compound	space group	method	result
ZrScZn4	P63mc	DFT-PBEsol	mean density of states in a window of roughly ±0.4 eV centred on E$_{F}$ 0.946 states/eV per atom; Hill shear modulus 59.20 GPa; E$_{Hill}$ 149.5 GPa; c$_{11}$ 186.3 GPa; c$_{12}$ 70.69 GPa; c$_{13}$ 61.22 GPa
Zr$_{2}$SnSSe$_{5}$	P3m1	rev-vdW-DF2	computed E$_{g}$ (direct) 0.847 eV
HfAu$_{4}$Cd	C2/m	DFT-PBEsol	lowest Γ-point phonon frequency excluding acoustic modes (imaginary reported as negative) 68.34 cm^-1
C7H3IN4	P21	r²SCAN+D3(BJ)	lowest Γ-point phonon frequency excluding acoustic modes (imaginary reported as negative) 34.33 cm^-1